Simulation summary

When gallium-site cadmium (CdGa) in beta-Ga$_2$O$_3$ (space group C2/m) (charge +1, spin 1, on the Ga site with 6 O at a mean 2.00 Å, about Cs symmetry, nucleus: Ga with 6 O at 1.93 to 2.04 Å, 2.01 Å from the atom with the most spin, mean of 2 alike) is calculated with r2SCAN on HSE06 geometries (remark: the isotropic part lacks core polarization; in a test radical the isotropic part was over 25% off the all-electron value), the isotropic ⁶⁹Ga hyperfine coupling a is -26.3 MHz and the axial ⁶⁹Ga hyperfine coupling b (A∥ = a + 2b) is 0.17 MHz.

When the lithium-scandium pair (LiGa–ScGa) in wurtzite GaN (charge 0, spin 1, about Cs symmetry, nucleus: Ga with 4 N at 1.93 to 1.95 Å, 1.95 Å from the atom with the most spin, mean of 2 alike) is calculated with DD-PBE0 on HSE06 geometries (remark: the isotropic part lacks core polarization), the isotropic ⁶⁹Ga hyperfine coupling a is -48.7 MHz and the axial ⁶⁹Ga hyperfine coupling b (A∥ = a + 2b) is 0.72 MHz.